Q: What does B3LYP-D4/C-PCM with 12 explicit outer waters give for [Hg(CH$_3$N$_5$)(OH)(H$_2$O)$_2$]+ in water (seesaw, singlet, ligand bound by 1 ring N, protonated at ring N; ligand, in any protonation state: 5-aminotetrazolate)?
A: The average distance between Hg and the coordinating ring N of the ligand is 2.091 Å, the average Hg–O(hydroxide) bond length is 2.039 Å, the average Hg–O$_w$ bond distance is 2.742 Å, the number of hydrogen bonds accepted from the solute by outer-shell water molecules is 6 and the number of H-bonds accepted by the solute from the outer waters is 3.